First-principles data

Q: What does PBEsol+DMFT give for Co2TeSeS2 (Pm) (1/1 superlattice)?
A: The highest instantaneous on-site magnetic moment of the d electrons is 1.416 Bohr magnetons.